DFT results

With r2SCAN+SOC, we obtain for a substitutional Si impurity at the Bi site in rhombohedral Bi₂LaY (space group No. 166) (on 1 of 14 sublattice sites) (remark: doubtful: it includes the strain energy of another functional's geometry) a substitution energy of 1.22 eV.